Calculated properties

According to PBE, TlRbH2 [P4/mmm, #123] has a theoretical band gap of 0.54 eV.

According to HSE06@PBE, an isolated sheet of germanium monosulfide (uniaxial strain of +1.6% in the sheet plane, transverse to the shortest primitive vector) has a theoretical band gap of 1.86 eV.

According to PBEsol, Li5SbO5 [C2/m, #12] has a theoretical band gap of 3.08 eV.

At the HSE06 level, PZT 50/50 [I4mm, #107] shows a theoretical band gap of 3.41 eV.

At the PBE level, CuAsO2 [P3m1, #156] (at 4 gigapascals) shows a theoretical band gap of 1.51 eV.

When YNbO4 (C2/c) is measured, the optical gap is 4.3 eV (luminescence excitation spectrum). According to HSE06@PBE, yttrium niobate [P-1, #2] has a theoretical band gap of 5.28 eV.

According to PBE, LaBiAl2O6 [I-42m, #121] (uniaxial strain ε = -1% along [001]) has a theoretical band gap of 2.43 eV.

According to SCAN, potassium tetrafluoropalladate(II) [I4/mmm, #139] has a theoretical band gap of 0.00 eV.

According to HSEsol, monoclinic potassium hexachlorostannate has a theoretical band gap of 4.19 eV.

According to PBE, PtNiGe [Pm] has a theoretical band gap of 0.00 eV.

According to WC, SnSi4C2Ge3 [Cm, #8] (uniaxial strain ε = -1% along [001]) has a theoretical band gap of 0.00 eV.

Experiment gives Ru2Si3 (P-4c2) a band gap of 0.44 eV (tetragonal (high-temperature), high-temperature phase, from resistivity, resistivity vs temperature). According to HSE06@PBE, tetragonal ruthenium sesquisilicide [P-4c2, #116] has a theoretical band gap of 0.80 eV.